When Co3Ni4Al7 [P4mm] is calculated with EAM (force field), the B0 is 114 GPa.

We ran PBEsol+DMFT on the Ni_Cu defect in Rh2CuSi [Fm-3m] (1 in 8) and found that its largest screened d-shell local moment in the paramagnetic phase is 0.587 μ_B and its maximum short-time (τ = 0) d-shell moment is 1.161 μ_B.

We ran r²SCAN+D3(BJ) on InAlBSb3 (010) [Imm2] (6.2 Å film) and found that its γ_surf is 0.70 J/m².

When ordered Mg0.5Cd0.5S0.5Se0.5 [P4/mmm] is calculated with HSE06, the computed band-gap energy is 0.54 eV.

We ran optPBE-vdW on the Li_Ag defect (site 1 of 4) in Ba3Ag8 [Immm] (1 in 24) and found that its density of states within about 0.4 eV of the Fermi energy is 0.392 states/eV per atom.

When Mn substituting for Fe (site 2 of 2) in 6H-BaFeO3 [P63/mmc] (1 in 6) is calculated with r2SCAN, the density of states within about 0.4 eV of the Fermi energy is 0.171 states/eV per atom, the spin polarization near the Fermi level is -87.71 %, the total spin magnetic moment of the cell is 21 μ_B and the maximum local spin moment is 3.842 μ_B.

When a (001) film of AuBi (about 12 Å thick, with Ag for the outermost Au) is calculated with HSE06, the density of states within about 0.2 eV of the Fermi energy is 0.350 states/eV per atom.

When Ti6V6CrCu2 [Fmmm] is calculated with HSE06, the heat of formation is 0.08 eV atom⁻¹.

When the v_Se^{0} defect in ordered CdS0.75Se0.25 [Pm] (32-atom cell, from the pure elements) is calculated with MACE-MPA-0 (machine-learned potential), the defect formation enthalpy ΔHf is 2.45 eV.

We ran PBEsol on the Hf_Ti defect in TiCoPtAl [I-4m2] (1 in 8) and found that its substitution energy E_sub is 0.23 eV.

When a 2D sheet of HfVS2Se2 [C2/m] (2 layers) is calculated with HSE06+D3(BJ), the computed band-gap energy is 0.00 eV.

We ran HSE06 on Nb2Co2In [P4/mbm] and found that its computed band-gap energy is 0.00 eV.

We ran EAM (force field) on TiAu9 [C2/m] and found that its volume is 17.2 Å³ per atom.

We ran r²SCAN+rVV10 on a 2D sheet of Ge6SnTe8 [R-3] (2 layers) and found that its cleaving energy is 0.33 J/m².

When the (001) surface of Ti5Nb2 [C2/c] (5.4 Å film) is calculated with r2SCAN (remark: doubtful: the cells may differ in a second way, such as a distortion that only some of them made, so their differences needn't come from the stated change), the γ_surf is 2.18 J/m².

When Ag substituting for Zn in Sc4ZrZn [P4/mmm] (1 in 4) is calculated with BEEF-vdW, the density of states within about 0.4 eV of the Fermi energy is 1.434 states/eV per atom.

When Ir substituting for Ca in K2NiF4-type Ca2SiO4 [I4/mmm] (1 in 10) is calculated with HSE06 (remark: doubtful: it includes the strain energy of another functional's geometry), the substitution energy E_sub is 8.45 eV.

When a film with its surfaces parallel to the (001) planes of Ti3SiC (about 12 Å thick (on the ordered crystal's own axes), with Nb for the outermost Ti) is calculated with HSE06, the computed band-gap energy is 0.00 eV.

We ran LDA on TaRh2Al (110) [P4/mmm] (4.1 Å film) and found that its electron work function is 4.50 eV.

We ran MS-B86bl on the La_Y defect (site 1 of 2) in YPtAs [P6_3/mmc] (1 in 12) (remark: doubtful: it includes the strain energy of another functional's geometry) and found that its substitution energy E_sub is -0.19 eV.

When Nb8Mn (100) [I4/mmm] (14.5 Å film) is calculated with HSE06, the electron work function is 3.73 eV.

When the Ga_Zn defect in CsAuZnTe2 [C2/m] (1 in 6) is calculated with HSE06, the computed largest energy gap near the Fermi level is 1.253 eV and the computed highest occupied to lowest unoccupied eigenvalue gap is 0.000 eV.

When ordered Ba2HgAs0.5P1.5 [Cm] is calculated with M06-SX (remark: doubtful: it includes the strain energy of another functional's geometry), the excess enthalpy over a mechanical mixture of Cmc21 Ba2HgAs2 and Cmc21 Ba2HgP2 is -1.054 meV/atom.

When the Al_Si defect in GeSiC3 [R-3m] (1 in 8) is calculated with MS-B86bl, the computed largest energy gap near the Fermi level is 0.434 eV and the computed highest occupied to lowest unoccupied eigenvalue gap is 0.000 eV.